First-principles data

compound; symmetry; method; result
C32H26CoF6N4O6; P-1; r2SCAN+rVV10; "minimum hydrogen–oxygen bond distance d_min 0.98 Å; minimum hydrogen–carbon bond distance d_min 1.07 Å; minimum carbon–oxygen bond distance d_min 1.25 Å; minimum nitrogen–carbon bond distance d_min 1.32 Å; C–C nearest-neighbor distance 1.34 Å; minimum carbon–fluorine bond distance d_min 1.34 Å"
NdFe4Sb12; Im-3; r2SCAN; highest ν_NQR(Sb) 66.8 MHz
La6FeRh2; P21/c; r2SCAN; "intraband plasma frequency 1.91 eV; r.m.s. Fermi speed 2.27 ×10⁵ m/s; product of electrical resistivity ρ and carrier mean free path λ 32.6 ×10⁻¹⁶ Ω m²; smallest principal plasma frequency 1.74 eV; largest principal plasma frequency 2.13 eV; figure of merit ρλ along the optimal transport axis 27.4 ×10⁻¹⁶ Ω m²"
SrSb (strontium antimonide); P-62m; r2SCAN+rVV10; "reflectance at 450 nm 42 %; reflectance at 550 nm 40 %; reflectance at 633 nm 40 %; reflectance at 650 nm 39 %"
MgNb2V2O8 (magnesium niobium vanadium oxide); C2; r2SCAN+U; "mean Bader atomic volume of magnesium 5.4 Å3; mean Bader atomic volume of niobium 9.8 Å3; mean Bader atomic volume of vanadium 9.7 Å3; mean Bader atomic volume of oxygen 15.3 Å3"
K2CrMoN4 (potassium chromium molybdenum nitride); P1; r2SCAN; "effective mass m_n* for electrons 5° away from [101] 0.75 m_e; effective mass m_n* for electrons 18° away from [1−10] 0.89 m_e; effective mass m_n* for electrons 19° away from [11−1] 1.2 m_e"
Ta-Pd-Cu compound TaPd2Cu2; C2/m; r2SCAN; incompressibility 201 GPa
FeSn3Te (iron tin telluride); Pm-3m; r2SCAN+rVV10; "stiffness coefficient c11 140 GPa; stiffness coefficient c12 48.6 GPa; stiffness coefficient c44 39.7 GPa"
Cs4PbMg3F12 (cesium lead magnesium fluoride); R-3m; r2SCAN; electron band mass 1.10 m_e
NiRb2Br4Cl2; I4/mmm; r2SCAN+U+rVV10; "imaginary part of the interband dielectric function at 0.5 eV 12; imaginary part of the interband dielectric function at 0.75 eV 6.4; imaginary part of the interband dielectric function at 1 eV 6.5; imaginary part of the interband dielectric function at 1.25 eV 3.2; imaginary part of the interband dielectric function at 1.5 eV 0.79; imaginary part of the interband dielectric function at 2 eV 0.75"
Mg3VI8 (magnesium vanadium iodide); R-3m; HSE06; max abs(m) in V atomic spheres 2.70 μB
metaarsenic acid (HAsO3); P2_1/c; r2SCAN+rVV10; "O 2p orbital occupancy per atom 4.9; barycentre of the filled part of the O 2p band referenced to the valence band edge E_v -2.20 eV"
Pr-Ni compound Pr3Ni; Pnma; r2SCAN; "ρλ product along the least favorable axis 36.5 ×10⁻¹⁶ Ω m²; current spin polarisation P -1 %"
V2O2(AsO4); P212121; r2SCAN+U; "G-modulus 71.6 GPa; tensile modulus 180 GPa; Poisson ratio (ν) 0.26; D_calc 4.55 g/cm^3; B 125 GPa; Ranganathan–Ostoja-Starzewski anisotropy index 0.13"
YAsTe; Pnma; r2SCAN+rVV10; "hole effective mass along the a axis 0.23 m_e; hole mass along the b-axis 0.35 m_e; c-axis hole effective mass 0.92 m_e"
C28H26N4S4; P-1; HSE06; calculated energy band gap 1.20 eV
Cs2CdGeS4; Fddd; r2SCAN+rVV10; calculated minimum direct energy gap 3.09 eV
CsCuGaF6 (cesium copper gallium fluoride); Imma; r2SCAN; separation of the two highest valence bands in the VBM spin channel 0.66 eV
Li2AgBiCl6; R3; r2SCAN; E_form -1.42 eV atom⁻¹
Mg-In-Bi compound Mg2In5Bi; Pbam; r2SCAN; "bare intraband plasma frequency ħω_p 6.21 eV; lowest of the three principal unscreened plasma energies 5.86 eV; lowest plasmon excitation energy 11.39 eV; plasmonic quality factor −ε_1/ε_2 at 633 nm 1.6; total solar absorptance of an opaque surface 14 %; fraction of daylight transmitted by a 10-nm-thick film 14 %"
Na6WN4 (sodium tungsten nitride); P6_3mc; r2SCAN; "minimum tungsten–nitrogen bond distance d_min 1.87 Å; minimum sodium–nitrogen bond distance d_min 2.44 Å"
Y2CuAu3Ga4; P-4m2; r2SCAN; "Y 4d orbital occupancy per atom 2.0; occupied Y 4d band centre relative to E_F -2.41 eV; Cu 3d orbital occupancy per atom 9.7; occupied Cu 3d band centre relative to E_F -3.09 eV; Au 5d orbital occupancy per atom 9.5; occupied Au 5d band centre relative to E_F -5.51 eV"
LaMgZn; Pmma; r2SCAN; "volume-normalized absorption cross section of a small nanosphere in water (400–700 nm) 21 μm²/μm³; volume-normalized absorption cross section of a small nanosphere in water (700–1350 nm) 4.2 μm²/μm³"
Ba3GaAlSi2 (barium gallium aluminum silicide); Imm2; r2SCAN; cell volume per atom 31.1 Å3/atom
Y2AmF8 (yttrium americium fluoride); C2/m; r2SCAN; "electron effective mass m_n* (density of states) 0.39 m_e; 300 K effective density of conduction-band states N_C 6.1e+18 per cm³; E(next same-spin CB) − E(lowest CB) 0.78 eV; absolute energy difference between the majority- and minority-spin conduction band edges 0.26 eV; hole DOS effective mass 41 m_e; effective density of states for holes at room temperature 6.6e+21 per cm³"
AuTa2Se6 (gold tantalum selenide); C2/m; r2SCAN+rVV10; E_form -0.66 eV atom⁻¹
FrRb3Na2Bi2; P3m1; r2SCAN+rVV10; "effective mass of electrons in the (001) plane 0.096 m_e; effective electron mass in the c direction 0.14 m_e"
Ba-Au-In compound BaAuIn4; Cmcm; r2SCAN; "Fermi-level DOS projected onto Ba 5d orbitals (per eV per Ba atom) 0.31; Fermi-level DOS projected onto Au 5d orbitals (per eV per Au atom) 0.062; Fermi-level DOS projected onto In 5s orbitals (per eV per In atom) 0.077; Fermi-level DOS projected onto In 5p orbitals (per eV per In atom) 0.25"
barium bismuth tantalate (BaBi2Ta2O9); Cmc2_1; r2SCAN; "mean Bader atomic volume of barium 20.0 Å3; mean Bader atomic volume of bismuth 20.0 Å3; mean Bader atomic volume of tantalum 9.1 Å3; mean Bader atomic volume of oxygen 13.5 Å3"
LuYO3 (lutetium yttrium oxide); C2; r2SCAN; "electron effective mass m_n* (density of states) 0.50 m_e; 300 K effective density of conduction-band states N_C 8.9e+18 per cm³; energy offset of the second conduction band from the first 0.59 eV; hole effective mass 4.9 m_e; hole DOS effective mass 7.7 m_e; effective density of states for holes at room temperature 5.4e+20 per cm³"
Pb3MgCl8; R-3m; r2SCAN+rVV10; "electron effective mass m_n* (density of states) 1.8 m_e; 300 K effective density of conduction-band states N_C 5.9e+19 per cm³; energy offset of the second conduction band from the first 0.47 eV; hole effective mass 1.9 m_e; hole DOS effective mass 4.5 m_e; effective density of states for holes at room temperature 2.4e+20 per cm³"
Ni-Pt compound Ni5Pt2; C2/c; HSE06; calculated energy band gap 0.00 eV